DFT results

- KNbO2 [#194]: r2SCAN+rVV10 asymmetry η of the gradient at K 0.00, quadrupole coupling of ³⁹K 11.59 MHz
- beta1-K2ThF6: r2SCAN+rVV10 asymmetry η of the gradient at K 0.00, quadrupole coupling of ³⁹K 3.03 MHz